DFT results

Q: What does GGA-PBEsol give for ordered Mg₀.₂₅Zn₀.₂₅Cd₀.₅Te [Pmm2] (2/2 superlattice)?
A: The ΔH_f is -0.5 eV/atom.

Q: What does PBE+D3(BJ) give for 1T-HfSe2 [P-3m1]?
A: The cell length a is 3.716 angstrom, the lattice parameter c is 6.066 angstrom, the density is 7.702 g/cm^3, the nearest-neighbor distance averaged over all atoms is 2.669 angstrom and the average bond length from Se to its 3 closest atoms is 2.669 angstrom.
Experimentally, it has a = 3.748 Å (CdI2 type) and a density of 7.46 g/cm³.

Q: What does LDA give for a two-dimensional (2D) nanosheet of germanium(IV) selenide (double layer, interlayer rotation 180°, Se–Se eclipsed across the interface)?
A: The DOS within ~0.2 eV of E_F is 0.325 states/eV per atom.

Q: What does rSCAN give for ordered Hf₀.₂₅Zr₀.₇₅C [Cmmm]?
A: The calculated band gap is 0.0 eV.

Task: estimate the MACE-MPA-0 (machine-learned potential) result for Ga₂NP [R3m].
Answer: volume 16 Å³/atom

Task: estimate the PET-OMat-S (machine-learned potential) result for MnFeNi₂Ge₂ [P6̄m2] (2/2 superlattice).
Answer: G_Hill 51.00 GPa and VRH-averaged elastic modulus E 135.5 GPa

Q: What does MACE-MPA-0 (machine-learned potential) give for ordered YTa₀.₅Nb₀.₅O₄ [P4̄m2] (1/1 superlattice)?
A: The ΔH_f is -3.3 eV/atom.

Q: What does PBE+D3 give for ordered In₀.₅Ga₀.₅N [Cm]?
A: The volume is 14 Å³/atom.